Computed values

formula & system & theory & remark & result \\
\hline
Si(110):H (1 H per top Si) & etch step (*Si)(*SiH)SiF2 + HF(g) + H2O(g) → (*Si)SiF3 + *SiH2 + H2O(g) (HF breaking the Si-Si chain bond, with H2O as the proton's relay; once the site has reacted with 1 HF), 1.25 nm² surface cell & transition-state theory on HSE06-D3(BJ)//r2SCAN+rVV10 with a ωB97M-V cluster correction & r2SCAN+rVV10 missed its lab check on barriers; a lower path may exist & log₁₀ of the surface reaction rate constant k (s⁻¹) from the adsorbed state at 25 °C -13.6; log₁₀ of the surface reaction rate constant k (s⁻¹) from the adsorbed state at 250 °C -3.2; log₁₀ of the surface reaction rate constant k (s⁻¹) from the adsorbed state at 600 °C 2.4 \\
single-silanol-terminated (101) surface of α-cristobalite SiO$_{2}$ with a hydroxyl density of 4.9 nm⁻² & etch step (*CH2)(*O)2SiF + HF(g) + HF(g) → (*CH2)(*O)SiF2 + *OH + HF(g) (HF breaking the Si-O back bond, with a second HF as the proton's relay; CH2 in place of one of the site's O neighbours), 1.63 nm² surface cell & transition-state theory on HSE06-D3(BJ)//r2SCAN+rVV10 with a ωB97M-V cluster correction & r2SCAN+rVV10 missed its lab check on barriers; a higher saddle may lie on the way & log₁₀ of the surface reaction rate constant k (s⁻¹) from the adsorbed state at 25 °C -18.5; log₁₀ of the surface reaction rate constant k (s⁻¹) from the adsorbed state at 250 °C -5.5; log₁₀ of the surface reaction rate constant k (s⁻¹) from the adsorbed state at 600 °C 1.4 \\
clean Si(001)-(2×1) with a single subsurface Ge dopant atom just under the site & reaction SiH3CH3(g) → SiH2CH3* + H* (dissociative adsorption) at the two atoms of one dimer (bare Si and bare Si), 2.36 nm² surface cell & transition-state theory on rev-vdW-DF2//r2SCAN+rVV10 & r2SCAN+rVV10 missed its lab check on barriers & log10 k (s⁻¹) for barrier crossing from the adsorbed state, 800 °C 10.6; log10 k (s⁻¹) for barrier crossing from the adsorbed state, 1000 °C 10.9 \\
otherwise H-terminated Ge(001)-(2×1) & reaction SiH3* + H* → SiH2* + H2(g) (elimination from an adsorbed fragment; the group's H leaves with the other site's H) at the two atoms of one dimer (Ge-SiH3 and Ge-H), 2.56 nm² surface cell & transition-state theory on r2SCAN+rVV10 & not checked against measurements; a spin crossing wasn't calculated & decadic logarithm of the kinetic constant for passing over the barrier, k in s⁻¹, at 300 °C -5.2; decadic logarithm of the kinetic constant for passing over the barrier, k in s⁻¹, at 400 °C -2.1; decadic logarithm of the kinetic constant for passing over the barrier, k in s⁻¹, at 500 °C 0.2 \\
α-AlF$_{3}$(01-12) at the hexacoordinated surface site & ligand transfer F* + Hhfac → hfac* + HF, which hands hfac to a top Al atom (originally bonded to 6 F), 1.92 nm² surface cell & transition-state theory on rev-vdW-DF2//r2SCAN+rVV10 & r2SCAN+rVV10 missed its lab check on barriers & log10 k (k in s⁻¹) at 150 °C, starting from the adsorbed state -3.6; log10 k (k in s⁻¹) at 250 °C, starting from the adsorbed state -0.3; log10 k (k in s⁻¹) at 350 °C, starting from the adsorbed state 1.9 \\
beta-Si$_{3}$N$_{4}$ (0001) surface bearing 6.0 OH and 6.0 NH per nm² & etch step (*N)2(*NH)SiF + HF(g) + H2O(g) → (*N)(*NH)SiF2 + *NH + H2O(g) (HF breaking the Si-N back bond (to *N), with H2O as the proton's relay), 1.50 nm² surface cell & transition-state theory on HSE06-D3(BJ)//r2SCAN+rVV10 & r2SCAN+rVV10 missed its lab check on barriers; the surface is metastable, as it has a lower form & log10 k (k in s⁻¹) at 25 °C, starting from the adsorbed state -11.0; log10 k (k in s⁻¹) at 250 °C, starting from the adsorbed state -1.5; log10 k (k in s⁻¹) at 600 °C, starting from the adsorbed state 3.5 \\
hydroxylated (0001) surface of α-Al$_{2}$O$_{3}$ with a bridging OH density of 15.3 nm⁻² & reaction O-H* + Hf(NEt2)4 → O-Hf(NEt2)3* + HNEt2 (first ligand exchange), 1.37 nm² surface cell & transition-state theory on ωB97M-V//r2SCAN+rVV10 & r2SCAN+rVV10 missed its lab check on barriers; a higher saddle may lie on the way & log10 k (s⁻¹) for barrier crossing from the adsorbed state, 100 °C 4.2; log10 k (s⁻¹) for barrier crossing from the adsorbed state, 200 °C 6.0; log10 k (s⁻¹) for barrier crossing from the adsorbed state, 300 °C 7.2; log10 k (s⁻¹) for barrier crossing from the adsorbed state, 400 °C 8.0 \\
adsorbate-free Si(001)-(2×1) strained biaxially by −1.5% in the surface plane & reaction As (adatom) + Si (top layer) → As (top layer) + Si (adatom) (an adatom's exchange into the top layer), 2.29 nm² surface cell & transition-state theory on rev-vdW-DF2//r2SCAN+rVV10 & not checked against measurements & decadic logarithm of the kinetic constant for passing over the barrier, k in s⁻¹, at 400 °C 6.5; decadic logarithm of the kinetic constant for passing over the barrier, k in s⁻¹, at 600 °C 8.0; decadic logarithm of the kinetic constant for passing over the barrier, k in s⁻¹, at 800 °C 9.0; decadic logarithm of the kinetic constant for passing over the barrier, k in s⁻¹, at 1000 °C 9.6 \\